hybrid DFT (HSE06) run on cubic SrTiO₃, argon interstitial (remark: the carriers may be the host's own; a lower state may be missing; this method missed its lab check) finished: highest thermodynamically stable charge state = 2 e
binary-encounter-Bethe (BEB) theory on G0W0 levels//ωB97X-D3(BJ) run on gaseous Ga(OH), name: hydroxogallium (remark: this method missed its lab check) finished: peak total electron-impact ionisation cross-section = 5.47 Å²
HISS run on N_O near the a-Al₂O₃/a-InGaZnO₄ interface, 2.7 Å into the amorphous InGaZnO4 from interface 2, at a site bonded to 1 Ga + 2 In + 1 Zn (remark: one site in one model; shallow levels aren't counted; the defect moves or rebonds away from this site; includes a wider rearrangement of the stack; a more oxidized form may be more stable) finished: stable charge state at the a-InGaZnO₄ VBM = 5 e, most stable charge state when EF lies at the CBM of a-InGaZnO₄ = -1 e
TASK on r2SCAN geometries run on Ge-doped InAlP₂ (P-4m2, 1.4×10²¹ cm⁻³, 12.5% of Al sites substituted), ordered alloy, periodic array of neutral dopants, at the undoped r2SCAN lattice, no spin-orbit coupling (remark: not checked against measurements) finished: change in VBM energy due to doping, with the host atom cores as reference = -0.025 eV, VBM spectral weight = 99 %, percentage contribution of germanium to the valence band maximum (VBM) = 0.7 %, spin splitting at the top of the valence band (E_minority − E_majority) = 0.043 eV, CBM energy of the doped crystal relative to the pristine CBM, after alignment at the host cores = -0.039 eV, conduction-band-edge spectral weight after doping = 99 %